Relaxed structures from a DFT study of Au on Ge's site at the 30° Shockley partial in Ge (Fd-3m)

They can include metastable forms and reference structures, such as a clean host or a free molecule. Learned potentials proposed many of the starting structures, and made any amorphous part.

The defect in the perfect supercell (AuGe575, charge +1), relaxed in r2SCAN:
576
Lattice="20.8635 -19.6703 0 20.8635 19.6703 0 0 0 16.0607" pbc="T T T"
Ge 20.86 -17.215 -0.002
Ge 23.179 -16.397 0.002
Ge 23.175 -13.939 0.006
Ge 18.545 -13.113 0.001
Ge 25.494 -13.122 0.009
Ge 18.543 -10.654 0.003
Ge 25.486 -10.665 0.015
Ge 13.908 -9.835 0
Ge 20.862 -9.835 0.007
Ge 27.803 -9.847 0.021
Ge 13.909 -7.375 0.001
Ge 20.862 -7.376 0.006
Ge 27.774 -7.391 0.037
Ge 16.227 -6.555 0.003
Ge 23.181 -6.556 0.011
Ge 9.273 -4.099 0
Ge 16.228 -4.097 0.004
Ge 23.182 -4.098 0.006
Ge 11.591 -3.279 0.002
Ge 18.545 -3.276 0.005
Ge 25.501 -3.28 0.005
Ge 4.634 -0.823 -0.001
Ge 11.591 -0.82 0.004
Ge 18.546 -0.817 0.004
Ge 25.501 -0.821 0.002
Ge 6.953 -0.006 0.002
Ge 13.908 0 0.005
Ge 20.863 0.002 0.003
Ge 6.95 2.452 0.005
Ge 13.908 2.46 0.007
Ge 20.863 2.46 0.003
Ge 9.268 3.267 0.009
Ge 16.224 3.282 0.004
Ge 23.181 3.279 0
Ge 9.264 5.723 0.014
Ge 16.223 5.743 0.005
Ge 23.18 5.737 -0.001
Ge 11.582 6.533 0.02
Ge 18.541 6.56 0.002
Ge 11.579 8.986 0.026
Ge 13.899 9.795 0.038
Ge 13.807 12.235 0.037
Ge 30.085 -6.574 0.057
Ge 19.703 -16.393 2.006
Ge 19.701 -13.935 2.009
Ge 26.654 -13.94 2.017
Ge 15.067 -13.113 2.005
Ge 22.019 -13.116 2.013
Ge 15.067 -10.654 2.007
Ge 22.016 -10.658 2.016
Ge 28.969 -10.664 2.026
Ge 10.431 -9.835 2.005
Ge 17.385 -9.834 2.011
Ge 24.333 -9.838 2.022
Ge 10.433 -7.377 2.005
Ge 17.386 -7.375 2.011
Ge 24.322 -7.38 2.027
Ge 12.75 -6.556 2.008
Ge 19.703 -6.554 2.015
Ge 26.633 -6.558 2.04
Ge 33.594 -6.576 2.045
Ge 5.795 -4.1 2.004
Ge 12.751 -4.098 2.009
Ge 19.704 -4.095 2.014
Ge 26.661 -4.101 2.012
Ge 33.611 -4.116 1.981
Ge 8.113 -3.281 2.007
Ge 15.068 -3.277 2.011
Ge 22.023 -3.277 2.013
Ge 28.984 -3.285 2.005
Ge 35.925 -3.285 1.989
Ge 1.156 -0.822 2.003
Ge 8.112 -0.823 2.01
Ge 15.068 -0.819 2.013
Ge 22.023 -0.819 2.011
Ge 28.98 -0.826 2.004
Ge 35.931 -0.824 1.995
Ge 3.475 -0.004 2.006
Ge 10.43 -0.005 2.013
Ge 17.385 0.002 2.011
Ge 24.341 0 2.009
Ge 31.301 -0.018 1.987
Ge 38.248 -0.002 1.999
Ge 31.3 2.45 1.992
Ge 3.474 2.454 2.01
Ge 10.429 2.452 2.017
Ge 17.385 2.461 2.012
Ge 24.34 2.458 2.008
Ge 38.249 2.457 2.003
Ge 5.792 3.273 2.013
Ge 12.748 3.268 2.019
Ge 19.703 3.28 2.01
Ge 26.658 3.277 2.005
Ge 33.614 3.276 2
Ge 12.747 5.724 2.026
Ge 19.702 5.739 2.008
Ge 26.658 5.735 2.005
Ge 33.613 5.737 2.002
Ge 8.107 6.549 2.021
Ge 15.066 6.535 2.024
Ge 22.02 6.558 2.007
Ge 28.975 6.555 2.002
Ge 15.069 8.989 2.042
Ge 22.02 9.016 2.003
Ge 28.977 9.014 2.003
Ge 10.423 9.827 2.028
Ge 17.375 9.835 2.004
Ge 24.338 9.835 2.003
Ge 17.35 12.293 1.978
Ge 24.338 12.293 2
Ge 19.682 13.114 1.986
Ge 26.657 13.113 2.002
Ge 19.696 15.571 1.994
Ge 22.018 16.39 1.999
Ge 31.273 -7.383 2.05
Ge 20.862 -17.213 4.013
Ge 23.18 -16.394 4.017
Ge 16.226 -13.933 4.013
Ge 23.179 -13.936 4.02
Ge 18.544 -13.113 4.016
Ge 25.496 -13.117 4.024
Ge 11.59 -10.654 4.012
Ge 18.543 -10.655 4.019
Ge 25.495 -10.659 4.027
Ge 13.908 -9.834 4.015
Ge 20.86 -9.835 4.023
Ge 27.812 -9.839 4.032
Ge 13.909 -7.375 4.017
Ge 20.857 -7.377 4.027
Ge 27.806 -7.381 4.039
Ge 9.273 -6.558 4.012
Ge 16.228 -6.555 4.02
Ge 23.171 -6.555 4.033
Ge 9.273 -4.1 4.014
Ge 16.227 -4.096 4.02
Ge 23.183 -4.098 4.022
Ge 30.136 -4.102 4.018
Ge 37.087 -4.097 3.999
Ge 4.635 -3.28 4.011
Ge 11.591 -3.28 4.017
Ge 18.545 -3.275 4.021
Ge 25.502 -3.278 4.019
Ge 32.453 -3.283 3.99
Ge 4.635 -0.822 4.014
Ge 11.591 -0.822 4.02
Ge 18.545 -0.815 4.021
Ge 25.501 -0.821 4.017
Ge 32.455 -0.823 4
Ge 39.408 -0.82 4.006
Ge -0.001 -0.001 4.01
Ge 6.953 -0.003 4.017
Ge 13.909 -0.003 4.022
Ge 20.863 0.002 4.019
Ge 27.82 -0.003 4.012
Ge 34.772 -0.001 4.002
Ge 6.953 2.455 4.02
Ge 13.909 2.454 4.026
Ge 20.862 2.46 4.018
Ge 27.819 2.456 4.011
Ge 34.773 2.458 4.007
Ge 9.27 3.274 4.023
Ge 16.227 3.271 4.025
Ge 23.181 3.279 4.016
Ge 30.137 3.272 4.003
Ge 37.09 3.279 4.01
Ge 9.27 5.732 4.027
Ge 16.23 5.727 4.031
Ge 23.18 5.737 4.014
Ge 30.138 5.734 4.006
Ge 11.587 6.551 4.03
Ge 18.542 6.558 4.016
Ge 25.498 6.555 4.012
Ge 32.454 6.557 4.01
Ge 11.585 9.009 4.035
Ge 18.542 9.017 4.014
Ge 25.498 9.014 4.011
Ge 13.904 9.827 4.035
Ge 20.86 9.836 4.01
Ge 27.816 9.834 4.01
Ge 13.907 12.282 4.038
Ge 20.852 12.293 3.999
Ge 27.819 12.292 4.008
Ge 16.218 13.114 3.999
Ge 23.175 13.115 4.002
Ge 23.179 15.572 4.007
Ge 18.542 16.392 4.003
Ge 30.121 -6.561 4.052
Ge 19.704 -16.391 6.021
Ge 19.704 -13.932 6.023
Ge 26.658 -13.935 6.03
Ge 15.068 -13.111 6.02
Ge 22.021 -13.113 6.027
Ge 15.067 -10.653 6.023
Ge 22.021 -10.655 6.03
Ge 28.976 -10.656 6.038
Ge 10.43 -9.835 6.019
Ge 17.385 -9.833 6.026
Ge 24.339 -9.836 6.035
Ge 10.431 -7.377 6.021
Ge 17.385 -7.375 6.03
Ge 24.338 -7.378 6.038
Ge 12.749 -6.556 6.024
Ge 19.703 -6.553 6.034
Ge 26.655 -6.557 6.045
Ge 33.607 -6.552 6.022
Ge 5.796 -4.1 6.018
Ge 12.75 -4.098 6.025
Ge 19.706 -4.096 6.029
Ge 26.66 -4.099 6.029
Ge 33.614 -4.095 5.999
Ge 8.114 -3.279 6.021
Ge 15.068 -3.278 6.028
Ge 22.025 -3.277 6.029
Ge 28.978 -3.279 6.026
Ge 35.932 -3.276 6.007
Ge 1.16 -0.818 6.017
Ge 8.114 -0.821 6.024
Ge 15.068 -0.819 6.03
Ge 22.023 -0.819 6.027
Ge 28.978 -0.82 6.022
Ge 35.932 -0.817 6.01
Ge 3.478 0 6.021
Ge 10.431 -0.002 6.027
Ge 17.385 0.001 6.032
Ge 24.342 -0.001 6.025
Ge 31.294 0.003 6.006
Ge 38.25 0.002 6.014
Ge 3.478 2.458 6.024
Ge 10.431 2.457 6.03
Ge 17.386 2.461 6.035
Ge 24.341 2.458 6.023
Ge 31.296 2.461 6.012
Ge 38.25 2.46 6.017
Ge 5.795 3.277 6.027
Ge 12.748 3.277 6.032
Ge 19.703 3.28 6.027
Ge 26.659 3.276 6.02
Ge 33.614 3.281 6.013
Ge 12.748 5.735 6.037
Ge 19.703 5.739 6.025
Ge 26.658 5.735 6.02
Ge 33.613 5.739 6.018
Ge 8.112 6.556 6.034
Ge 15.066 6.553 6.034
Ge 22.021 6.558 6.022
Ge 28.976 6.555 6.014
Ge 15.069 9.01 6.04
Ge 22.02 9.015 6.02
Ge 28.976 9.014 6.017
Ge 10.43 9.834 6.042
Ge 17.383 9.838 6.022
Ge 24.339 9.835 6.018
Ge 17.392 12.296 6.004
Ge 24.341 12.292 6.01
Ge 19.708 13.117 6.01
Ge 26.659 13.113 6.014
Ge 19.706 15.576 6.01
Ge 22.024 16.394 6.015
Ge 31.293 -7.377 6.052
Ge 20.866 -17.209 8.027
Ge 23.183 -16.39 8.031
Ge 16.228 -13.929 8.027
Ge 23.183 -13.932 8.034
Ge 18.546 -13.11 8.03
Ge 25.501 -13.113 8.038
Ge 11.589 -10.653 8.028
Ge 18.545 -10.652 8.033
Ge 25.502 -10.655 8.041
Ge 13.908 -9.833 8.03
Ge 20.864 -9.833 8.037
Ge 27.82 -9.835 8.047
Ge 13.907 -7.375 8.033
Ge 20.867 -7.376 8.042
Ge 9.27 -6.558 8.028
Ge 16.225 -6.555 8.036
Ge 23.188 -6.555 8.046
Ge 9.272 -4.099 8.03
Ge 16.227 -4.096 8.035
Ge 23.185 -4.098 8.038
Ge 30.141 -4.097 8.034
Ge 37.096 -4.091 8.013
Ge 4.641 -3.277 8.025
Ge 11.59 -3.279 8.033
Ge 18.545 -3.277 8.037
Ge 25.503 -3.279 8.038
Ge 32.454 -3.265 8.001
Ge 4.639 -0.819 8.028
Ge 11.59 -0.819 8.035
Ge 18.546 -0.818 8.038
Ge 25.501 -0.821 8.034
Ge 32.455 -0.809 8.012
Ge 39.413 -0.815 8.021
Ge 0.003 0.004 8.024
Ge 6.957 0.001 8.031
Ge 13.908 0.001 8.037
Ge 20.864 0.002 8.035
Ge 27.819 -0.003 8.031
Ge 34.774 0.006 8.016
Ge 6.956 2.459 8.034
Ge 13.907 2.462 8.041
Ge 20.863 2.46 8.034
Ge 27.818 2.457 8.029
Ge 34.774 2.464 8.02
Ge 9.273 3.279 8.037
Ge 16.223 3.285 8.043
Ge 23.182 3.279 8.031
Ge 30.133 3.284 8.018
Ge 37.092 3.283 8.024
Ge 9.273 5.738 8.041
Ge 16.224 5.748 8.046
Ge 23.181 5.737 8.03
Ge 30.135 5.741 8.024
Ge 11.59 6.56 8.044
Ge 18.543 6.559 8.034
Ge 25.499 6.556 8.028
Ge 32.453 6.559 8.024
Ge 11.591 9.019 8.049
Ge 18.544 9.017 8.03
Ge 25.498 9.014 8.027
Ge 13.907 9.843 8.044
Ge 20.863 9.838 8.027
Ge 27.817 9.832 8.026
Ge 13.921 12.299 8.006
Ge 20.88 12.295 8.011
Ge 27.815 12.291 8.025
Ge 16.235 13.121 8.008
Ge 23.193 13.116 8.018
Ge 23.188 15.574 8.021
Ge 18.55 16.397 8.017
Ge 27.824 -7.376 8.052
Ge 30.142 -6.555 8.063
Ge 19.708 -16.387 10.035
Ge 19.706 -13.929 10.038
Ge 26.661 -13.932 10.045
Ge 15.069 -13.11 10.034
Ge 22.025 -13.111 10.041
Ge 15.067 -10.652 10.037
Ge 22.023 -10.653 10.044
Ge 10.43 -9.835 10.036
Ge 17.386 -9.833 10.04
Ge 24.344 -9.834 10.048
Ge 10.429 -7.377 10.037
Ge 17.385 -7.375 10.042
Ge 12.747 -6.556 10.039
Ge 19.704 -6.555 10.045
Ge 33.633 -6.538 10.001
Ge 5.796 -4.099 10.034
Ge 12.749 -4.097 10.04
Ge 19.706 -4.096 10.044
Ge 26.666 -4.1 10.047
Ge 33.616 -4.08 10.002
Ge 8.114 -3.278 10.037
Ge 15.067 -3.277 10.042
Ge 22.024 -3.277 10.045
Ge 28.987 -3.284 10.046
Ge 35.938 -3.269 10.02
Ge 1.166 -0.815 10.031
Ge 8.115 -0.819 10.039
Ge 15.068 -0.818 10.044
Ge 22.024 -0.819 10.043
Ge 28.981 -0.822 10.039
Ge 35.938 -0.81 10.022
Ge 3.483 0.003 10.035
Ge 10.432 0.001 10.042
Ge 17.385 0.003 10.044
Ge 24.342 0 10.041
Ge 31.291 0.016 10.014
Ge 38.255 0.008 10.027
Ge 3.48 2.461 10.038
Ge 10.432 2.461 10.045
Ge 17.386 2.462 10.046
Ge 24.341 2.458 10.039
Ge 31.294 2.473 10.026
Ge 38.254 2.466 10.03
Ge 5.798 3.28 10.042
Ge 12.749 3.283 10.049
Ge 19.703 3.281 10.042
Ge 26.659 3.278 10.037
Ge 33.614 3.285 10.027
Ge 19.703 5.74 10.042
Ge 26.658 5.736 10.036
Ge 33.614 5.743 10.032
Ge 8.115 6.559 10.049
Ge 22.021 6.558 10.038
Ge 28.976 6.555 10.034
Ge 22.021 9.016 10.037
Ge 28.976 9.014 10.035
Ge 17.385 9.845 10.038
Ge 24.339 9.835 10.034
Ge 17.425 12.301 9.996
Ge 24.34 12.293 10.033
Ge 19.732 13.122 10.015
Ge 26.658 13.113 10.034
Ge 19.719 15.579 10.021
Ge 22.034 16.398 10.028
Ge 28.982 -10.652 10.054
Ge 31.299 -9.827 10.059
Ge 24.352 -7.378 10.057
Ge 31.317 -7.368 10.073
Ge 26.679 -6.556 10.064
Ge 12.748 5.746 10.054
Ge 15.061 6.577 10.057
Ge 15.059 9.049 10.066
Ge 20.868 -17.204 12.042
Ge 23.186 -16.388 12.046
Ge 16.229 -13.926 12.042
Ge 23.183 -13.93 12.049
Ge 18.548 -13.11 12.045
Ge 11.59 -10.654 12.043
Ge 18.545 -10.652 12.048
Ge 13.908 -9.834 12.045
Ge 13.908 -7.375 12.047
Ge 9.271 -6.557 12.044
Ge 16.226 -6.555 12.049
Ge 9.273 -4.098 12.045
Ge 16.227 -4.096 12.05
Ge 37.118 -4.08 12.02
Ge 4.638 -3.278 12.042
Ge 11.59 -3.278 12.048
Ge 32.459 -3.242 12.001
Ge 4.638 -0.819 12.043
Ge 11.591 -0.819 12.05
Ge 25.502 -0.821 12.048
Ge 32.457 -0.783 12.02
Ge 39.42 -0.806 12.033
Ge 0.01 0.008 12.038
Ge 6.957 0.001 12.047
Ge 20.863 0.001 12.049
Ge 27.82 -0.002 12.045
Ge 34.779 0.014 12.028
Ge 6.956 2.46 12.05
Ge 20.863 2.46 12.049
Ge 27.818 2.457 12.044
Ge 34.776 2.473 12.034
Ge 23.181 3.279 12.046
Ge 30.136 3.276 12.04
Ge 37.096 3.286 12.038
Ge 23.18 5.737 12.046
Ge 30.136 5.737 12.042
Ge 18.542 6.562 12.048
Ge 25.498 6.556 12.043
Ge 32.453 6.557 12.041
Ge 18.541 9.022 12.047
Ge 25.498 9.015 12.043
Ge 20.86 9.838 12.043
Ge 27.816 9.834 12.042
Ge 20.86 12.297 12.039
Ge 27.817 12.293 12.043
Ge 13.951 12.411 12.008
Ge 16.275 13.132 11.992
Ge 23.179 13.115 12.041
Ge 23.183 15.573 12.039
Ge 18.567 16.408 12.026
Ge 25.503 -13.113 12.053
Ge 25.501 -10.653 12.057
Ge 20.864 -9.834 12.051
Ge 27.824 -9.835 12.063
Ge 20.863 -7.376 12.053
Ge 27.852 -7.378 12.08
Ge 23.183 -6.556 12.056
Ge 30.204 -6.565 12.117
Ge 23.184 -4.097 12.052
Ge 30.156 -4.104 12.056
Ge 18.544 -3.276 12.051
Ge 25.504 -3.28 12.053
Ge 18.546 -0.817 12.051
Ge 13.908 0.001 12.051
Ge 13.908 2.461 12.054
Ge 9.275 3.282 12.053
Ge 16.224 3.283 12.053
Ge 9.275 5.743 12.057
Ge 16.223 5.746 12.055
Ge 11.593 6.574 12.062
Ge 11.594 9.043 12.074
Ge 13.895 9.919 12.081
Ge 33.661 -4.088 13.946
Au 33.608 -6.563 14.041
Ge 35.955 -3.249 14.018
Ge 1.158 -0.82 14.048
Ge 35.947 -0.789 14.033
Ge 31.298 -0.006 14.041
Ge 38.266 0.015 14.041
Ge 31.298 2.459 14.047
Ge 38.256 2.472 14.046
Ge 33.615 3.278 14.045
Ge 33.614 5.74 14.048
Ge 28.975 6.555 14.049
Ge 28.976 9.014 14.05
Ge 24.338 9.835 14.05
Ge 17.364 12.302 14.037
Ge 24.339 12.294 14.048
Ge 19.691 13.116 14.045
Ge 26.657 13.113 14.05
Ge 19.702 15.574 14.041
Ge 22.022 16.392 14.046
Ge 19.711 -16.385 14.051
Ge 19.706 -13.927 14.054
Ge 26.648 -13.945 14.062
Ge 15.068 -13.113 14.05
Ge 22.025 -13.112 14.057
Ge 15.067 -10.653 14.053
Ge 22.021 -10.653 14.06
Ge 28.951 -10.68 14.076
Ge 10.43 -9.835 14.051
Ge 17.385 -9.834 14.056
Ge 24.341 -9.836 14.064
Ge 10.431 -7.376 14.052
Ge 17.385 -7.375 14.057
Ge 24.341 -7.378 14.063
Ge 12.749 -6.556 14.054
Ge 19.703 -6.555 14.059
Ge 26.663 -6.559 14.07
Ge 5.796 -4.099 14.05
Ge 12.75 -4.097 14.055
Ge 19.705 -4.096 14.058
Ge 26.664 -4.1 14.06
Ge 8.114 -3.279 14.053
Ge 15.068 -3.278 14.057
Ge 22.023 -3.278 14.059
Ge 28.985 -3.285 14.056
Ge 8.114 -0.821 14.055
Ge 15.068 -0.818 14.058
Ge 22.023 -0.819 14.057
Ge 28.98 -0.825 14.051
Ge 3.477 -0.004 14.052
Ge 10.431 -0.001 14.057
Ge 17.385 0.003 14.058
Ge 24.341 -0.001 14.055
Ge 3.473 2.454 14.054
Ge 10.431 2.458 14.06
Ge 17.385 2.462 14.059
Ge 24.341 2.458 14.054
Ge 5.792 3.269 14.058
Ge 12.748 3.279 14.061
Ge 19.703 3.281 14.056
Ge 26.658 3.277 14.051
Ge 12.746 5.74 14.066
Ge 19.702 5.74 14.055
Ge 26.658 5.736 14.051
Ge 8.104 6.536 14.067
Ge 15.06 6.57 14.06
Ge 22.02 6.559 14.053
Ge 15.054 9.037 14.064
Ge 22.019 9.017 14.051
Ge 10.406 9.807 14.09
Ge 17.376 9.843 14.052
Ge 31.296 -7.42 14.187
Ge 37.071 -4.106 16.036
Ge 32.481 -3.337 15.998
Ge 32.466 -0.848 16.033
Ge 34.775 -0.006 16.046
Ge 16.141 13.102 16.018
Ge 18.534 16.385 16.045
Ge 16.226 -13.932 16.058
Ge 11.59 -10.654 16.058
Ge 9.272 -6.557 16.059
Ge 30.146 -4.116 16.058
Ge 4.635 -3.28 16.057
Ge 39.404 -0.824 16.051
Ge 27.82 -0.003 16.058
Ge 27.818 2.455 16.058
Ge 34.772 2.459 16.052
Ge 30.135 3.275 16.054
Ge 37.092 3.277 16.055
Ge 30.136 5.736 16.056
Ge 25.498 6.556 16.058
Ge 32.453 6.556 16.056
Ge 18.539 9.019 16.058
Ge 25.498 9.015 16.057
Ge 20.857 9.837 16.057
Ge 27.816 9.834 16.057
Ge 20.856 12.295 16.05
Ge 27.818 12.293 16.057
Ge 23.177 13.114 16.054
Ge 23.18 15.572 16.054
Ge 20.861 19.666 16.056
